{"compound": "P(CF3)(g) + e⁻ → P(g) + CF3⁻(g)", "method": "PBE0-D3(BJ)//ωB97X-D3(BJ)", "remark": "not checked against measurements", "thermodynamic threshold (T = 0 K) [eV]": 1.11}
{"compound": "the gas-phase dissociative electron attachment e⁻ + HfCl2(OEt) → HfCl2 + OEt⁻", "method": "ωB97M-V//ωB97X-D3(BJ)", "remark": "not checked against measurements", "thermodynamic threshold (T = 0 K) [eV]": 3.53}
{"compound": "reaction GeH2Cl(g) + e⁻ → GeHCl⁺(g) + H(g) + 2e⁻", "method": "r2SCAN-D4//ωB97X-D3(BJ)", "remark": "not checked against measurements", "thermodynamic threshold (T = 0 K) [eV]": 11.28}
{"compound": "reaction AlH2(SH)(g) + e⁻ → AlH(SH)⁺(g) + H(g) + 2e⁻", "method": "B2GP-PLYP-D3(BJ)//ωB97X-D3(BJ)", "remark": "not checked against measurements", "thermodynamic threshold (T = 0 K) [eV]": 10.57}
{"compound": "the gas-phase dissociative electron attachment e⁻ + SbH2(SiMe3) → SbH(SiMe3)⁻ + H", "method": "CCSD(T)//ωB97X-D3(BJ)", "remark": "not checked against measurements", "thermodynamic threshold (T = 0 K) [eV]": 1.16}
{"compound": "electron ionization of gaseous CF3CH2I with neutral loss of CF3 to leave CH2I⁺ and 2 free electrons", "system": "parent molecule: 1,1,1-trifluoro-2-iodoethane", "method": "CCSD(T)//ωB97X-D3(BJ)", "thermodynamic threshold (T = 0 K) [eV]": 12.38}
{"compound": "gas-phase dissociative electron attachment e⁻ + Ga(allyl)Me → Ga(allyl) + CH3⁻", "method": "PBE0-D3(BJ)//ωB97X-D3(BJ)", "remark": "not checked against measurements", "thermodynamic threshold (T = 0 K) [eV]": 1.26}
{"compound": "MnCl⁻ + O dissociation channel of electron attachment to an isolated MnOCl molecule", "method": "r2SCAN-D4//ωB97X-D3(BJ)", "remark": "not checked against measurements", "thermodynamic threshold (T = 0 K) [eV]": 3.15}
{"compound": "gas-phase ion-pair formation e⁻ + SeH(NHMe) → Se(NHMe)⁺ + H⁻ + e⁻", "method": "ωB97M-V//ωB97X-D3(BJ)", "remark": "not checked against measurements", "thermodynamic threshold (T = 0 K) [eV]": 10.07}
{"compound": "gas-phase dissociative electron attachment e⁻ + GeMe2(NMe2) → GeMe(NMe2)⁻ + CH3", "method": "B2GP-PLYP-D3(BJ)//ωB97X-D3(BJ)", "remark": "not checked against measurements", "thermodynamic threshold (T = 0 K) [eV]": 1.40}
{"compound": "the gas-phase dissociative ionization e⁻ + ReH4 → ReH3 + H⁺ + 2 e⁻", "method": "B2GP-PLYP-D3(BJ)//ωB97X-D3(BJ)", "remark": "not checked against measurements; a ground state's spin is unsure", "thermodynamic threshold (T = 0 K) [eV]": 16.38}
{"compound": "gas-phase dissociative electron attachment e⁻ + HfEt(NMe2)2 → HfEt(NMe2) + NMe2⁻", "method": "PBE0-D3(BJ)//ωB97X-D3(BJ)", "remark": "not checked against measurements; the spin-orbit correction may lower a closed shell slightly too much", "thermodynamic threshold (T = 0 K) [eV]": 3.49}